First-principles data

the Co-Ni-Cu compound Co7NiCu2 (R-3m, no. 166) was studied in r2SCAN (remark: the magnetic order is undecided), where its net moment equals 1.32 μB/atom. Within HSE06, the hafnium oxide HfO2 (Pmn21, no. 31) is found to have a net moment of 0.00 μB/atom.